DFT results

[r²SCAN] hexagonal La2O3, substitutional hafnium on the lanthanum site, net spin moment: 1 μB for charge 0, 0 μB for charge -1, metastable defect configuration for charge 0 (remark: one charge is never the lowest (negative U); this method missed its lab check): acceptor ionization energy (−/0) = 4.08 eV, E_c − ε(−/0) = 0.14 eV
[PBEsol on HSE06 geometries] cubic In2O3, indium vacancy defect next to substitutional molybdenum on the indium site, charge +1, spin 1/2, on the In site with 6 O at a mean 2.18 Å and the In site with 6 O at a mean 2.19 Å, about C1 symmetry, nucleus: In with 6 O at 2.07 to 2.30 Å, 2.3 Å from the atom with the most spin (remark: this charge is never the stable one; the isotropic part lacks core polarization): ¹¹⁵In isotropic hyperfine constant = -137 MHz, axial component of the ¹¹⁵In hyperfine tensor, (A∥ − a_iso)/2 = -2.16 MHz